crystal  symmetry  system  experiment  theory  remark  result
A-type lanthanum oxide  -  -  electronic permittivity = 4 (from refractive index squared)  DFT (r2SCAN)  -  ion-clamped dielectric constant 4.45; wavenumber of the lowest optical phonon at the Γ point 102 cm⁻¹; max. Gamma-point phonon frequency (incl. LO/TO splitting) 558 cm⁻¹; mean polar phonon frequency 195 cm⁻¹
Mg2CdZnS4 (magnesium cadmium zinc sulfide)  Pmn2_1, no. 31  -  -  DD-r2SCANH with spin-orbit coupling  -  theoretical energy band gap 4.34 eV
LuWO4 (lutetium tungsten oxide)  P2/c, no. 13  -  -  r2SCAN+U  without scattering by spins  a-axis lattice thermal conductivity κ_lat at 300 K (r2SCAN+U, phonon BTE) 7.49 W/m-K; b-axis κ_L at 300 K from the phonon BTE with r2SCAN+U 4.54 W/m-K; κ_L along c at 300 K (r2SCAN+U, phonon BTE) 7.74 W/m-K; maximum directional κ_L at 300 K from the r2SCAN+U phonon Boltzmann transport equation 8.18 W/m-K; average lattice thermal conductivity of the isotopically pure crystal at 300 K (BTE, r2SCAN+U) 6.64 W/m-K
orthorhombic dysprosium aluminate  -  -  -  PBEsol, with HSE06's band energies  -  hole momentum relaxation time 10 fs; full-matrix-element hole mobility along the axis where it is largest 10 cm²/Vs; p-type Seebeck coefficient magnitude predicted by that model for 10¹⁸ carriers/cm³ 620 uV/K; HSE06 valence-band density-of-states mass 3.07 m0; product of the electron mobility and the 3/2 power of the relative DOS effective mass 33 cm²/Vs; weighted hole mobility μ(m*_DOS/m_e)^(3/2) 44 cm²/Vs
Li(C2H3N)(BF4)  P21/c  -  -  Slack's formula on r2SCAN's elastic constants  -  κ_lat at 300 K from Slack's equation 0.199 W/m-K
intermetallic Sr2Ni  C2/m, no. 12  -  -  DFT (r2SCAN)  the magnetic order is undecided  largest atomic magnetic moment 0.36 μ_B; magnetization 0.03 T; absolute value of the spin polarization at E_F 0.00 %; lowest energy among non-FM spin configurations, referenced to FM 1 meV per magnetic atom
YPo  Fm-3m, no. 225  -  -  DFT (r2SCAN)  -  theoretical density 7.78 g/cm^3; formation energy with respect to competing phases 79 meV atom⁻¹; crystal binding energy relative to isolated atoms 4.27 eV per atom; density of states at the Fermi level 0.69 per eV per atom
Y3GaSe2 (yttrium gallium selenide)  C2/m, no. 12  temperature: 300, grain: 20, mass of: Se, mass: 27.0  -  Boltzmann equation in r2SCAN, with Se's mass set to 27  without scattering by electrons; metallic, and in good metals electrons carry most of the heat; the lattice part leaves out scattering by electrons, so may be too high  κ_L along b at 300 K (r2SCAN, phonon BTE, modified mass for one element) 7.69 W/m-K; lattice thermal conductivity along the c axis at 300 K (BTE, r2SCAN, one element's mass modified) 8.52 W/m-K; mean phonon thermal conductivity κ_ph for 20 nm grains at 300 K from the Boltzmann transport equation with r2SCAN force constants and an altered mass for one atomic species 2.63 W/m-K